Formula & Symmetry & Case & Functional & Result \\
\hline
orthorhombic Ag2AsOF5 & Imm2, orthorhombic & -2% biaxial strain in the (001) plane & HSE06 & longest distance from F to its first shell of neighbours 1.801 Å; strain normal to the (001) plane 2.175 % \\
monoclinic AsOF & Cc, monoclinic & +2% biaxial strain in the (100) plane & HSE06+D3 & longest distance from F to its first shell of neighbours 1.778 Å \\
monoclinic CCl3F3Ge & C2/m, monoclinic & +2% uniaxial strain along [100] & HSE06+D3 & longest distance from F to its first shell of neighbours 1.345 Å \\
orthorhombic K2HfHF5 & Amm2, orthorhombic & at 4 GPa & HSE06 & longest distance from F to its first shell of neighbours 2.547 Å; change in volume -6.084 % \\
monoclinic C2H8FN4O4P & Cc, monoclinic & -1.5% uniaxial strain along [001] & HSE06+D3 & longest distance from F to its first shell of neighbours 1.572 Å; mean transverse strain 0.405 % \\
orthorhombic ZnGaF5 & Immm, orthorhombic & -1.5% uniaxial strain along [100] & HSE06 & longest distance from F to its first shell of neighbours 1.907 Å; mean transverse strain 0.348 % \\
orthorhombic PtNO2F6 & Cmmm, orthorhombic & +0.8% uniaxial strain along [010] & r2SCAN+D3(BJ) & longest distance from F to its first shell of neighbours 1.911 Å; mean transverse strain -0.278 % \\
monoclinic sodium octafluorotantalate & C2/c, monoclinic & +1% biaxial strain in the (100) plane & r²SCAN & longest distance from F to its first shell of neighbours 2.534 Å; strain normal to the (100) plane -0.685 % \\